First-principles data

Q: What does rev-vdW-DF2 give for the surface reaction Mo((CH<sub>3</sub>)<sub>3</sub>CNH<sub>2</sub>)(NH<sub>2</sub>)(ads) → Mo(NH<sub>2</sub>)(ads) + (CH<sub>3</sub>)<sub>3</sub>CNH<sub>2</sub>(ads) on Mo/N-terminated β-Mo<sub>2</sub>N(001) (remark: this method missed its lab check; an earlier saddle may be higher)?
A: The barrier height from the adsorbed reactant to the transition state is 0.89 eV.

Task: estimate the RPBE//rev-vdW-DF2 result for the reaction HCOOH* → HCOO* + H* on Mo(110) precovered with 10.7 F per nm² (1.12 nm² cell) (remark: the layer rearranges into a higher form than its reference, and a lower one may exist; the layer has a lower arrangement that the search missed; the barrier may be too high, as the path starts above the reactants' lowest state).
Answer: barrier height from the adsorbed reactant to the transition state 0.69 eV and reverse activation barrier from the separately adsorbed products 1.68 eV

Q: What does r²SCAN+rVV10//rev-vdW-DF2 give for the decomposition of surface-bound CHCHCHCHCO to surface-bound CCHCHCHCO and hydrogen adatom on Rh(111) (remark: the same calculation in rev-vdW-DF2 missed its lab check; the slab's lower magnetic state isn't used)?
A: The barrier height from the adsorbed reactant to the transition state is 0.59 eV.

Q: What does rev-vdW-DF2 give for the surface reaction P2_ads → 2 P_ads at the Ni/Si-terminated (111) surface of NiSi (remark: this method missed its lab check)?
A: The barrier height from the adsorbed reactant to the transition state is 0.40 eV.

Q: What does r²SCAN+rVV10//rev-vdW-DF2 give for the reaction CH3OH* → CH2OH* + H* on Ir(111) precovered with 3.9 F per nm² (1.03 nm² cell) (remark: the same calculation in rev-vdW-DF2 missed its lab check on clean surfaces' barriers)?
A: The barrier height from the adsorbed reactant to the transition state is 0.73 eV, the reverse activation barrier from the separately adsorbed products is 0.85 eV and the ΔΔE_TS (covered − clean, each vs. gas phase) is -0.92 eV.

Task: estimate the RPBE//rev-vdW-DF2 result for the transfer of one chlorine atom from ScCl<sub>3</sub>* to the surface, leaving ScCl<sub>2</sub>*, on H-modified Al<sub>3</sub>Sc(111) (Al/Sc-terminated, 10.3 preadsorbed H/nm²) (lateral cell area: 1.16 nm²) (remark: the barrier may be far too high, as the path may not begin at the reactant's lowest pose; the layer rearranges into a higher form than its reference, and a lower one may exist).
Answer: barrier height from the adsorbed reactant to the transition state 0.88 eV, apparent activation barrier, referenced to the gas-phase reactant -0.36 eV and ΔΔE_TS (covered − clean, each vs. gas phase) 0.75 eV

Task: estimate the optB88-vdW//rev-vdW-DF2 result for the reaction Nb(CH3NCH2)(N(CH3)2)* → Nb(N(CH3)2)* + CH3NCH2* on Si-terminated NbSi2(10-12) (remark: the same calculation in rev-vdW-DF2 missed its lab check; the saddle has no imaginary mode on a rigid slab).
Answer: barrier height from the adsorbed reactant to the transition state 1.18 eV

Task: estimate the r²SCAN+rVV10//rev-vdW-DF2 result for the decomposition of surface-bound CH<sub>3</sub>CH<sub>2</sub>CH<sub>2</sub>CH<sub>2</sub> to surface-bound CH<sub>3</sub>CH<sub>2</sub>CHCH<sub>2</sub> and hydrogen adatom on Ru(10-15) (remark: the same calculation in rev-vdW-DF2 missed its lab check).
Answer: barrier height from the adsorbed reactant to the transition state 0.05 eV

Q: What does optB88-vdW//rev-vdW-DF2 give for the dissociation of adsorbed SiF into adsorbed F and Si on Si-terminated tetragonal MoSi<sub>2</sub>(112) (remark: the same calculation in rev-vdW-DF2 missed its lab check; the surface itself rearranges)?
A: The barrier height from the adsorbed reactant to the transition state is 0.63 eV.

Q: What does rev-vdW-DF2 give for the reaction SiCl2N(CH3)2* → N(CH3)2* + SiCl2* on Si-terminated NiSi2(111) (remark: this method missed its lab check)?
A: The barrier height from the adsorbed reactant to the transition state is 0.46 eV.

Task: estimate the RPBE//rev-vdW-DF2 result for the reaction SiH* → H* + Si* on Si-terminated TiSi(210) (axes b < c < a).
Answer: barrier height from the adsorbed reactant to the transition state 0.32 eV

Task: estimate the optB88-vdW//rev-vdW-DF2 result for the reaction Al(EtCp)(CH3)2* → Al(EtCp)(CH3)* + CH3* on Al/Ir-terminated IrAl(110) (remark: the same calculation in rev-vdW-DF2 missed its lab check).
Answer: barrier height from the adsorbed reactant to the transition state 0.36 eV and apparent activation barrier, referenced to the gas-phase reactant -2.50 eV